Computed values

HSE06 predicts that interstitial O near the interface of amorphous HfO2 on amorphous In2O3 (1.1 Å into the amorphous In2O3 from interface 2, bonded to 2 In + 1 O at charge +2, bonded to 1 Hf + 3 In at charge -2, Fermi level at the VBM of amorphous In2O3, against O2 molecules) (remark: one site in one model; includes a wider rearrangement of the stack; not converged with the cell's size; not checked against measurements) has an E^f (q = -2) of 4.46 eV. LAK on r²SCAN geometries predicts that an O atom (bonded to 3 Ga; 3.27 Å from the defect) at an O vacancy holding two H (charge +2; as one H on metal and a hydroxyl; the missing O was bonded to 2 Ga and 2 Zn; nearest metals Ga at 1.9 Å, Zn at 1.9 Å, Ga at 2.4 Å, Zn at 2.5 Å and Zn at 3.3 Å) in amorphous oxide of Ga and Zn in the atomic ratio 2:1 (remark: such values missed their lab check; a learned potential made the glass) has a ¹⁷O quadrupolar coupling constant C_Q of 4.44 MHz. ωB97X-D3(BJ) predicts that the vapor-phase ligand metathesis of RuOF4 with SiH2Cl2 giving RuH(O)F3 and SiHCl2F has an entropy of the singlet transition state relative to the separated reactants at 298 K and 1 bar of -168.4 J/(mol K) and a ZPE correction to the singlet barrier height measured from the isolated reactants of 4.2 kJ/mol. HSE06 on r²SCAN geometries predicts that an O atom (bonded to 1 In and 3 Zn; 3.73 Å from the defect) at interstitial H (charge -1; as a hydroxyl; nearest metals In at 2.6 Å, Zn at 2.6 Å, In at 2.6 Å, In at 2.9 Å and Zn at 2.9 Å) in amorphous In-Zn oxide (In:Zn = 1:1) (remark: such values missed their lab check; a learned potential made the glass; metals trap two of the electrons, and in HSE06 such forms are almost never as stable as charge +1; includes a lasting rearrangement of the glass) has a ¹⁷O quadrupolar coupling constant C_Q of 3.77 MHz. r²SCAN+rVV10//rev-vdW-DF2 predicts that the step HfF4* + SiI3* → HfF3* + SiFI3* on the Si-terminated (210) facet of HfSi (axes b < c < a) (remark: this method puts whole depositions too far uphill; an adsorbate has partly split) has a reaction energy E_rxn, non-interacting separate adsorbates of 1.08 eV. PW6B95-D3(BJ)//ωB97X-D3(BJ) gives the reactant complex of the gas-phase ligand exchange MoO2(acac)2 + SiH2I2 → MoO2(acac)I + SiH2IOC(CH3)(CHC(CH3)(O)) (singlet; acac: acetylacetonate) (remark: not checked against measurements) a H − H(separated reactants) at 298 K of -31.8 kJ/mol. HSE06 on r²SCAN geometries predicts that interstitial F at the perfect screw dislocation in SiC (silicon carbide) [No. 216] (Burgers vector 1/2⟨110⟩, line along ⟨110⟩, core structure: glide set, reconstructed with a double period, one defect per 12.3 Å of line) (remark: the same calculation in r2SCAN missed its lab check in Si) has a binding energy to the dislocation in charge state +1 (positive = attractive) of 6.11 eV. r²SCAN on HSE06 geometries predicts that a Ti–vacancy defect pair (Ti_Mg–Vac_O) in MgO (magnesia) [No. 225] (charge +1, spin 1/2, about C2v symmetry, nucleus: O with 5 Mg at 2.11 to 2.12 Å and 1 Ti at 2.13 Å, 2.13 Å from the atom with the most spin) (remark: in a test radical the isotropic part was over 25% off the all-electron value) has a ¹⁷O A_iso of -5.48 MHz and an A_dip(¹⁷O) (A∥ = A_iso + 2A_dip) of -2.90 MHz. RPBE on r²SCAN geometries predicts that P on Ta's site in amorphous Ta50N32O18 (mean over sites) (remark: not checked against measurements; a learned potential made the glass; other atoms move most in some hops; some hops differ from the host atom's; only 2 sites gave a value; sites were chosen for an easy hop of the host's atom) has an activation energy of the vacancy hop relative to that of Ta itself (difference in barriers minus vacancy binding) of 0.75 eV. rev-vdW-DF2 gives the reaction Ti(N(CH3)2)4* → Ti(CH3NCH2)(N(CH3)2)3* + H* on Si-terminated C54-TiSi2(111) precovered with 8.8 Cl per nm² (1.82 nm² cell) (remark: this method missed its lab check on clean surfaces' barriers; the surface itself rearranges; an adsorbed state may be short-lived; only a state on top of the layer, and a chemisorbed one may have been missed; the layer has a lower arrangement that the search missed; the layer rearranges into a higher form than its reference, and a lower one may exist; may include a further rebuilding of the surface) an E_a from the adsorbed reactant of 1.60 eV. RPBE//rev-vdW-DF2 gives the reaction Pt(CH3)3(Cp)* + O* → Pt(cyclo[CCHCHCHCH])(CH3)3* + OH* on Pt(111) an E_a relative to separately adsorbed reactants of 0.62 eV. HSE06 on r²SCAN geometries predicts that an In atom (bonded to 5 O at 2.00 to 2.33 Å) in amorphous In2O3 (defect-free, quenched sample 5) (remark: such values missed their lab check, which had only other elements; a learned potential made the glass) has a ¹¹⁵In NMR quadrupolar coupling parameter C_Q of -255 MHz.